Simulation summary

HSE run on alpha-quartz SiO2, substitutional lead impurity at the silicon site (PbSi), charge -1, spin 1/2, about C1 symmetry, nucleus: O with 1 Si at 1.58 Å and 1 Pb at 2.13 Å, 2.13 Å from the atom with the most spin finished: ¹⁷O A_iso = -117 MHz, ¹⁷O anisotropic HFCC A_aniso (A∥ = A_iso + 2A_aniso) = -30.6 MHz, net spin within the atom's Voronoi cell = 0.185 electrons, s-projected spin magnetization within the atom's PAW sphere = 0.014 electrons, p-orbital spin population in the atom's PAW sphere = 0.156 electrons